crystal	symmetry	case	functional	result
tetragonal Y2Rh4GaGe3	P-4m2	-	r2SCAN	optical dielectric constant (real part, 633 nm) -1.4; absorptive part ε2 of the complex permittivity for 633 nm light 14
orthorhombic C4H10AuO2PSe2	Iba2	-	r2SCAN+rVV10	enthalpy of formation -0.38 eV atom⁻¹
tetragonal Fe6IrGe	P4/mmm	-	r2SCAN	imaginary dielectric function ε2 (interband only) at 3 eV 13; imaginary dielectric function ε2 (interband only) at 5 eV 7.8
monoclinic Ca4Au5Zn2	P2/m	-	r2SCAN	unscreened plasma energy of the conduction electrons 4.56 eV; lowest bare plasma energy over all polarisations 4.07 eV; lowest volume plasmon energy Ep 10.12 eV; plasmonic quality factor −ε1/ε2 at 633 nm 0.88; αs (opaque sample) 32 %; luminous transmittance T_lum for a 10 nm thin film 39 %
HfZrRhCu	Amm2	-	r2SCAN	unscreened plasma energy of the conduction electrons 3.12 eV; lowest bare plasma energy over all polarisations 2.99 eV; lowest volume plasmon energy Ep 14.64 eV; plasmonic quality factor −ε1/ε2 at 633 nm 0.14; αs (opaque sample) 41 %; luminous transmittance T_lum for a 10 nm thin film 27 %
hexagonal ZrNi5	P6/mmm	-	r2SCAN	imaginary dielectric function ε2 (interband only) at 0.5 eV 98; imaginary dielectric function ε2 (interband only) at 0.75 eV 76; imaginary dielectric function ε2 (interband only) at 1 eV 49; imaginary dielectric function ε2 (interband only) at 1.25 eV 48; imaginary dielectric function ε2 (interband only) at 1.5 eV 35; imaginary dielectric function ε2 (interband only) at 2 eV 23
monoclinic Ba2RhZnN	P21/m	-	r2SCAN+rVV10	volume-normalised absorption cross-section of a small spherical particle in water over 400–700 nm 18 μm²/μm³; volume-normalised absorption cross-section of a small spherical particle in water over 700–1350 nm 4.8 μm²/μm³
monoclinic La2CoGa	P21/m	-	r2SCAN	bulk modulus B 44 GPa
Sc3Au2In3	P-62m	-	r2SCAN	spectral extent of optical hyperbolicity 0.00 eV; ⟨ε2^inter⟩ (800–2500 nm) 42
trigonal Co2Al2Si	P-3m1	-	r2SCAN	first-neighbor distance r(Co–Si) 2.33 angstrom; first-neighbor distance r(Co–Al) 2.42 angstrom
monoclinic Li2HgPuCl8	P2/m	-	r2SCAN+U	E_above_hull 30 meV atom⁻¹; density 4.08 g/cc
tetragonal Hf3ZnAl2	P4/mmm	-	r2SCAN	first-neighbor distance r(Hf–Zn) 2.89 angstrom; first-neighbor distance r(Hf–Al) 2.95 angstrom
orthorhombic Sr3Ir2In2	Pbcm	193Ir Mössbauer resonance	r2SCAN	isomer shift at Ir nuclei with respect to a metallic Ir absorber 0.66 mm/s
trigonal Sc2Hf3N4	P-3m1	-	r2SCAN	ρ × λ (worst axis) 21.4 ×10⁻¹⁶ Ω m²
orthorhombic Li4Ba3P4	Immm	-	r2SCAN	enthalpy of formation -1.06 eV atom⁻¹
Ti5NbSn3	P63/mcm	-	r2SCAN	N(EF) with SOC 0.64 per eV per atom